| Formula | Functional | Remark | Result |
|---|---|---|---|
| a-Si–Te (16 at.% Si and 84 at.% Te) | r2SCAN with HSE06's shift | a learned potential made the glass; this method failed a lab check: Tauc gap, between like materials | calculated optical gap E_opt from Tauc extrapolation 0.663 eV |
| a-As–Sb–Te (33 at.% As, 32 at.% Sb and 35 at.% Te) | r2SCAN with HSE06's shift | a learned potential made the glass | index of refraction at 1550 nm 5.091 |